Simulation summary

SnSeS, sheet / PBE+D3(BJ) (remark: doubtful: it includes the strain energy of another functional's geometry) / alloy formation energy referenced to the corresponding SnSe2 and SnS2 sheets: 3.098 meV atom⁻¹
AlIn5WO12 (P1) / PBEsol (remark: doubtful) / hole conductivity effective mass (directional harmonic mean): 2.772 m_0
GaAlSb2 (R3m), (11-20) slab, 8.8 Å thick film / r²SCAN / conduction band minimum below the vacuum level: 3.99 eV
CoPdSi2 (P21/m), (010) slab, 9.9 Å thick film / PBE / mean nearest-neighbor separation: 2.277 Å / film thickness (nucleus to nucleus): 8.146 Å / shortest nearest-neighbor distance: 2.184 Å